{"compound": "Ir(EtCp)(chd) adsorbed on Ir(211) precovered with 7.7 NH per nm²", "system": "1.82 nm² cell, chd: 1,3-cyclohexadiene", "method": "rev-vdW-DF2", "remark": "an adsorbate's ring lies on the surface, and has nearly left its metal", "shortest iridium-iridium bond from adsorbate to surface [Å]": 2.62, "shortest C-Ir distance (adsorbate C, surface Ir) [Å]": 2.11, "length of the longest C-C bond within the adsorbed species [Å]": 1.54, "maximum Ir–C bond distance in the adsorbate [Å]": 2.19}
{"compound": "a-InGaO (In:Ga = 1:1)", "system": "Ga atom (bonded to 5 O; 3.72 Å from the defect) at an O vacancy holding two H (charge +2; as one H on metal and a hydroxyl; the missing O was bonded to 2 In and 2 Ga; nearest metals Ga at 2.0 Å, In at 2.3 Å, Ga at 2.3 Å, In at 3.0 Å and In at 3.3 Å)", "method": "HSE06 on r²SCAN geometries", "remark": "such values missed their lab check; a learned potential made the glass; the sign means little, as η is near 1", "⁷¹Ga NMR quadrupolar coupling parameter C_Q [MHz]": -7.0}
{"compound": "Σ67 (337)[1-10] symmetric tilt grain boundary in rock-salt HfN", "method": "PBEsol + spin-orbit coupling + Landauer transport", "remark": "the same calculation in r2SCAN missed its lab check on pure metals' clean boundaries", "AR [fΩ m²]": 2.11, "mean electron reflection probability [%]": 70.3, "G/A (Landauer) [×10¹⁵ S/m²]": 0.3328}
{"compound": "SiC", "space_group": "P63mc", "system": "interstitial He at the threading edge (a-type) dislocation, 4H polytype, Burgers vector 1/3⟨11-20⟩, line along [0001], glide plane (1-100), lowest core structure found, one defect per 10.1 Å of line", "method": "HSE06 on r²SCAN geometries", "remark": "the same calculation in r2SCAN missed its lab check in Si; may not be converged with the cell's size; a better reconstructed core would probably bind less", "defect–dislocation interaction energy, attraction counted as positive, Fermi energy 0.97 eV above the valence band edge [eV]": 1.51, "defect–dislocation interaction energy, attraction counted as positive, Fermi energy 1.89 eV above the valence band edge [eV]": 1.55}
{"compound": "isolated slab with 12 metal-atom layers built from bulk ferroelectric Pca21 Hf0.5Zr0.5O2 in the (011) orientation", "system": "polar axis along c, alternating Hf and Zr planes, 3 H2O adsorbed on each surface and 1 H⁺ transferred from the positive to the negative surface per 37 Å² cell", "method": "r²SCAN+rVV10", "remark": "not checked against measurements", "cation interlayer relaxation Δd_8,9 vs. bulk (counted from the P+ surface) [%]": 0.1, "cation interlayer relaxation Δd_10,11 vs. bulk (counted from the P+ surface) [%]": 1.0}
{"compound": "a-InZnO (In:Zn = 5:1)", "system": "In atom (bonded to 6 O at 2.10 to 2.37 Å), no defects, quench #6", "method": "DFT-r2SCAN", "remark": "such values missed their lab check, which had only other elements; a learned potential made the glass", "C_Q (e²qQ/h) of ¹¹⁵In [MHz]": 173, "electric field gradient asymmetry parameter": 0.55}
{"compound": "Si2N2O", "space_group": "Cmc21", "system": "interstitial Ni, in the lowest form on its migration path", "method": "DFT-r2SCAN", "remark": "a rival form or path lies close; not checked against measurements", "relaxation volume in charge state +1 with the Fermi level at the valence band maximum [Å³]": -4.2, "trace of the relaxation volume tensor for q = +1, EF at the CBM [Å³]": 6.5}
{"compound": "germanium (100) surface in the 2×1 reconstruction with one hydrogen atom bonded to each dimer atom", "system": "C atom (in C6H18HfN3; bonded to 3 H and N; one of 6 alike) of the adsorbed product of the step Ge-H* + Hf(NMe2)4 → Ge-Hf(NMe2)3* + HNMe2, coverage 0.78 × 10¹⁴ cm⁻²", "method": "r²SCAN ΔSCF on r²SCAN+rVV10 geometries", "remark": "not checked against measurements; the product may have lower forms", "C 1s binding-energy shift relative to gas-phase Hf(NMe2)4 (C bonded to 3 H and N), averaged over 8 atoms of this kind [eV]": -0.01, "initial-state C 1s chemical shift relative to C bonded to 3 H and N in gaseous Hf(NMe2)4, averaged over 8 such sites [eV]": 0.97, "C 1s CLS final-state contribution (ref. C bonded to 3 H and N, gaseous Hf(NMe2)4, mean over 8 such atoms) [eV]": -0.98}
{"compound": "AlN(10-10) (bare)", "system": "band of the antisymmetric N-C stretch of CH3 bonded to N (one mode per cell) at the reacting site after the step SiMe3(NMe2) → SiMe3* + NMe2*, supercell cross-section 0.9 nm²", "method": "rev-vdW-DF2", "remark": "the product may have lower forms", "⟨d⟩ of the stretching bonds [Å]": 1.450}
{"compound": "Ir/Au(100) (single adatom)", "method": "transition-state theory on r²SCAN+rVV10", "remark": "this method missed its lab check on barriers; the adatom is metastable, as it's lower once it enters or rearranges the surface; functionals disagree on its spin; the prefactor is assumed, and may be tenfold off", "adatom-surface atom exchange rate per path at 25 °C [s⁻¹]": 1.2e+10, "adatom-surface atom exchange rate per path at 100 °C [s⁻¹]": 3.9e+10, "adatom-surface atom exchange rate per path at 250 °C [s⁻¹]": 1.4e+11}
{"compound": "a free-standing (101) film of 5 cation layers cut from polar orthorhombic (Pca21) ZrO2", "system": "polar axis c, bare", "method": "r²SCAN+rVV10", "remark": "not checked against measurements; it may have no barrier to the lower form; only metastable; the k-mesh can miss a band edge", "depth of the bulk conduction band minimum below the vacuum level of the positive polar face [eV]": 1.40, "electron affinity χ of the negatively poled surface, referenced to the bulk conduction band minimum [eV]": 2.80}
{"compound": "hafnium- and carbon-doped cubic rocksalt Al0.67Sc0.33N (2.08% of cation sites and 2.08% of anion sites, respectively)", "system": "relaxed lattice parameters and positions (zero stress), one Al31Sc16HfCN47 SQS, no configurational averaging", "method": "HSE06 on r²SCAN+rVV10 geometries", "remark": "the same calculation in r2SCAN+rVV10 missed its lab check", "energy relative to the wurtzite-type (B4) structure [meV per formula unit]": 105.0}